{"compound": "the Σ41 (443)[1-10] symmetric tilt grain boundary in fcc Cu", "method": "r²SCAN", "remark": "a lower structure may exist; may depend on the cell's size", "shortest Cu-Cu contact [Å]": 2.36}